Computed values

| Compound | System | Functional | Remark | Ge 3d5/2 core ionization energy (relative to the vacuum level of the surface with no adsorbate, calibrated using one experimental peak) [eV] | ΔBE(Ge 3d5/2) vs. the substrate peak [eV] |
|---|---|---|---|---|---|
| Si0.5Ge0.5(100) with all dimers as OH–Si–Ge–H, alternating in orientation along the row | surface Ge atom (bonded to O, 2 Si and Ge; 3.0 Å below the adsorbate-free surface's top heavy atom) beside intact adsorbed RuO4, areal coverage of 0.82 per square nanometer | PBEsol ΔSCF on r2SCAN+rVV10 geometries | its lab check passed, but had no case like this; one random arrangement of the alloy; a 3p hole stands in for the 3d one; at best metastable, as a reacted form is lower; a bond of the surface opens | 34.22 | 0.85 |
| adsorbate-free Ge(100) with buckled Ge-Ge dimers in a p(2×2) arrangement | surface Ge atom (bonded to 3 Ge, and to Zn of the adsorbate; 0.4 Å below the adsorbate-free surface's top heavy atom; one of 2 alike) beside the adsorbed product of the step ZnEt* → Zn* + Et* (earlier: ZnEt2 dissociates at its bond to Et), areal coverage of 0.78 per square nanometer | PBEsol ΔSCF on r2SCAN+rVV10 geometries | its lab check passed, but had no case like this; a 3p hole stands in for the 3d one; the product may have lower forms | 33.64 | -0.19 |